formula, symmetry, system, theory, remark, result, observed
Cu2BaPAs(100), I4mm, slab thickness = 8.2 Å, WC, -, work function 4.04 eV, -
Ga3P2As, I-4m2, "neutral Ga vacancy (next to 4 P), 30-atom supercell, elemental reference states", r2SCAN, doubtful: it includes the strain energy of another functional's geometry, formation energy 4.67 eV, -
RuHfSr2O6, I4/m, -, PBEsol, -, formation energy -2.69 eV per atom, -
Al2In3NAs4(010), R3m, slab thickness = 8.1 Å, MS2, doubtful: it includes the strain energy of another functional's geometry, surface energy 0.54 J/m², -
MoSeTe, P63mc, "sheet, 4 layers", PBE+D3(BJ), -, cleavage energy 0.70 J/m², -
NiCoSi2(100), Pmn2_1, slab thickness = 4.7 Å, PBEsol, -, density of states within about 0.2 eV of the Fermi level 0.567 states/eV per atom, -
Co2GeSi(100), P2_1, slab thickness = 4.5 Å, LDA, -, work function 4.84 eV, -
rocksalt silver chloride, -, "Mg replacing Ag, 25% Mg-doped", WC, -, calculated widest gap near the Fermi level 0.418 eV; calculated gap between filled and empty levels 0.000 eV, undoped AgCl (Fm-3m): band gap 3.33 eV (approximate)
chalcopyrite cadmium silicon arsenide(110), -, slab thickness = 8.5 Å, LDA, -, electron affinity 4.38 eV, "CdSiAs2 (chalcopyrite, I-42d): electron affinity 3.85 eV"
LuGaO3, R3c, "(11-20) surface, 10.8 Å film", r²SCAN+D3(BJ), -, electron affinity 3.49 eV, -
Ga3In3Se2Te4, Cm, "Sb replacing Te (site 2 of 4), 1/12 substitution", LDA, doubtful: it includes the strain energy of another functional's geometry, substitution energy 1.24 eV, -
SnHf2S6, P-3m1, "neutral S vacancy (site 1 of 3), 36-atom supercell, elemental reference states", r²SCAN+D3(BJ), -, formation energy 4.66 eV, -